Computed values

Q: What does r²SCAN give for a (11$\bar{2}$0)-oriented surface of rhombohedral Al$_2$O$_3$ (aluminum oxide) (R3m) (4.5 Å thick)?
A: The surface energy is 1.67 J/m².
Measurements on Al2O3 (phase not stated) find a mean surface energy of 0.905 J/m² (face).

Q: What does PET-OMat-S (machine-learned potential) give for the (11-20) surface of PtSTe (P3m1) (7.7 Å film)?
A: The surface energy is 0.82 J/m².

Task: estimate the GGA-PBE result for a (100)-oriented surface of orthorhombic ordered W$_{0.5}$Mo$_{0.5}$Si$_2$ (Cmmm) (6.8 Å thick).
Answer: surface energy 2.21 J/m²

Q: What does revPBE+D3(BJ) give for a (100)-oriented surface of monoclinic Au$_3$CuSn$_4$ intermetallic (C2/m) (16.1 Å thick) (remark: doubtful: it includes the strain energy of another functional's geometry)?
A: The surface energy is 1.50 J/m².

Task: estimate the PET-MAD-S 1.6 (machine-learned potential) result for a (100)-oriented surface of orthorhombic RuB$_2$ (ruthenium boride) (Pmmn) (8.6 Å thick).
Answer: surface energy 2.90 J/m²

Task: estimate the rigid-ion Morse (force field) result for a (001)-oriented surface of monoclinic Al$_4$GeO$_8$ (C2/m) (7.6 Å thick).
Answer: surface energy 2.21 J/m²

Task: estimate the MACE-MPA-0+D3(BJ) (machine-learned potential) result for a (110)-oriented surface of tetragonal HfSiO$_4$ (I4$_1$/amd) (7.0 Å thick).
Answer: surface energy 1.58 J/m²

Q: What does GGA-PBEsol give for a (010)-oriented surface of orthorhombic Mg$_2$SiO$_4$ (Pbam) (13.2 Å thick)?
A: The surface energy is 1.73 J/m².

Q: What does revPBE give for a (010)-oriented surface of orthorhombic ordered Sc$_{0.5}$Ga$_{0.5}$N (Pmmn) (9.0 Å thick) (remark: doubtful: it includes the strain energy of another functional's geometry)?
A: The surface energy is 0.70 J/m².

Task: estimate the MS2 result for a (110)-oriented surface of tetragonal SnS$_2$ (tin sulfide) (I$\bar{4}$2d) (13.6 Å thick) (remark: doubtful: it includes the strain energy of another functional's geometry).
Answer: surface energy 0.60 J/m²

Q: What does GGA-PBE give for a (11$\bar{2}$0)-oriented surface of trigonal ordered CdSe$_{0.5}$Te$_{0.5}$ (P3m1) (6.8 Å thick)?
A: The surface energy is 0.20 J/m².

Q: What does GGA-PBEsol give for a (100)-oriented surface of monoclinic ordered TiGe$_{0.5}$Si$_{1.5}$ (C2) (6.3 Å thick)?
A: The surface energy is 1.98 J/m².